{"compound": "AlMo3", "space_group": "Pm-3n", "system": "Nb_Mo center", "method": "r²SCAN", "Bader charge of Nb [e]": 0.52, "magnetic moment of Nb [μB]": 0, "relaxation volume [Å³]": 2.6, "shortest Nb-Mo distance [Å]": 2.49, "shortest Nb-Al distance [Å]": 2.78}